Simulation summary

compound; space group; case; method; result
SnC; P63mc, hexagonal; -; DFT (LDA); average electron effective mass 0.10 m0
TiMo3Se5Te3; Cm, monoclinic; (100) plane strained biaxially by +2.25%, remaining dimensions unchanged; rev-vdW-DF2; "N(E) within ~0.4 eV of EF 0.414 states/eV per atom; strain energy per atom 10.41 meV atom⁻¹; avg. in-plane stress (+ = tension) 3.228 GPa"